Simulation summary

[r2SCAN+rVV10] Rb2Cr3Te4 (Ibam, orthorhombic): density = 4.75 g/cm³, E_compound − E_competing phases = 87 meV per atom, cohesive energy of the solid = 3.16 eV/atom, total DOS at the Fermi energy = 0.54 per eV per atom
[DFT (r2SCAN)] K2W3Mo3Se6 (P-6, hexagonal): density = 7.01 g/cm³, E_compound − E_competing phases = -3 meV per atom, cohesive energy of the solid = 4.86 eV/atom